crystal; symmetry; theory; result
hexagonal Mo2P3; P-6m2, #187; r²SCAN; "nearest-neighbour spacing d(P–P) 2.17 Å; first-neighbor distance r(Mo–P) 2.40 Å"
tetragonal Ba4Po3O10; I4/mmm, #139; r²SCAN; "first-neighbor distance r(Po–O) 2.20 Å; first-neighbor distance r(Ba–O) 2.53 Å"
monoclinic BaIn2F8; C2/m, #12; r²SCAN; "first-neighbor distance r(In–F) 2.17 Å; first-neighbor distance r(Ba–F) 2.70 Å"
Li5CuO2S; P4/mmm; r²SCAN; "first-neighbor distance r(Cu–O) 1.80 Å; first-neighbor distance r(Li–O) 1.93 Å; first-neighbor distance r(Li–S) 2.55 Å"
cubic NbMn4Rh; F-43m, #216; r²SCAN; "nearest-neighbour spacing d(Mn–Mn) 2.43 Å; first-neighbor distance r(Mn–Rh) 2.88 Å; first-neighbor distance r(Nb–Mn) 2.89 Å"
tetragonal RhAgSn4; I4/mcm, #140; r²SCAN; "first-neighbor distance r(Rh–Sn) 2.84 Å; first-neighbor distance r(Rh–Ag) 2.89 Å"
BaAu2Zn2; I4/mmm; r²SCAN; "first-neighbor distance r(Au–Zn) 2.64 Å; first-neighbor distance r(Ba–Au) 3.48 Å"
ScNi4Ga; F-43m; r²SCAN; "nearest-neighbour spacing d(Ni–Ni) 2.35 Å; first-neighbor distance r(Ni–Ga) 2.78 Å; first-neighbor distance r(Sc–Ni) 2.78 Å"
tetragonal Sr3TiIrO7; I4mm, #107; r²SCAN; "first-neighbor distance r(Ti–O) 1.94 Å; first-neighbor distance r(Ir–O) 1.96 Å; first-neighbor distance r(Sr–O) 2.43 Å"
monoclinic NaAg5F8; C2, #5; r²SCAN; "first-neighbor distance r(Ag–F) 2.13 Å; first-neighbor distance r(Na–F) 2.31 Å"
tetragonal Ru4RhPt4; I4/mmm, #139; r²SCAN; "nearest-neighbour spacing d(Ru–Ru) 2.54 Å; nearest-neighbour spacing d(Pt–Pt) 2.70 Å; first-neighbor distance r(Rh–Pt) 2.73 Å"
Zr2Pd9Zn; P4/mmm; r²SCAN; "nearest-neighbour spacing d(Pd–Pd) 2.76 Å; first-neighbor distance r(Pd–Zn) 2.76 Å; first-neighbor distance r(Zr–Pd) 2.76 Å"
trigonal HfVI6; P-31m, #162; r2SCAN+U+rVV10; "first-neighbor distance r(Hf–I) 2.84 Å; first-neighbor distance r(V–I) 2.84 Å"
K4PaNp3S8; R-3m; r2SCAN+rVV10; "first-neighbor distance r(Pa–S) 2.78 Å; first-neighbor distance r(Np–S) 2.82 Å; first-neighbor distance r(K–S) 3.16 Å"
orthorhombic Ca3Rh4P4; Immm, #71; r²SCAN; "first-neighbor distance r(Rh–P) 2.27 Å; nearest-neighbour spacing d(P–P) 2.28 Å; first-neighbor distance r(Ca–P) 2.99 Å; first-neighbor distance r(Ca–Rh) 3.04 Å"
Hf3Zn2Al; P4/mmm; r²SCAN; "first-neighbor distance r(Hf–Zn) 2.86 Å; first-neighbor distance r(Hf–Al) 2.94 Å"
hexagonal Sr6RhBi2; P-62m, #189; r2SCAN+rVV10; "first-neighbor distance r(Sr–Rh) 3.20 Å; first-neighbor distance r(Sr–Bi) 3.42 Å"
monoclinic Sc6GaTe5; C2/m, #12; r2SCAN+rVV10; "first-neighbor distance r(Sc–Ga) 2.67 Å; first-neighbor distance r(Sc–Te) 2.92 Å"
La4Ni2Zn3; P2/m; r²SCAN; "nearest-neighbour spacing d(Ni–Ni) 2.50 Å; first-neighbor distance r(La–Ni) 2.79 Å; nearest-neighbour spacing d(Zn–Zn) 2.81 Å; first-neighbor distance r(Ni–Zn) 2.82 Å"
monoclinic Fe2Te3S; Pm, #6; r²SCAN; "first-neighbor distance r(Fe–S) 2.28 Å; first-neighbor distance r(Fe–Te) 2.68 Å"
rhombohedral Rb4PtO2; R-3m, #166; r2SCAN+rVV10; "first-neighbor distance r(Pt–O) 2.07 Å; first-neighbor distance r(Rb–O) 2.66 Å"
monoclinic MgSbO2Cl; P21/m, #11; r2SCAN+rVV10; "first-neighbor distance r(Sb–O) 2.00 Å; first-neighbor distance r(Mg–O) 2.07 Å; first-neighbor distance r(Mg–Cl) 2.42 Å"
hexagonal BaMg3Rh2; P6/mmm, #191; r²SCAN; "first-neighbor distance r(Mg–Rh) 2.66 Å; first-neighbor distance r(Ba–Rh) 3.62 Å"
tetragonal Sc5CuAg4; P4/mmm, #123; r²SCAN; "first-neighbor distance r(Sc–Cu) 2.84 Å; first-neighbor distance r(Sc–Ag) 2.95 Å"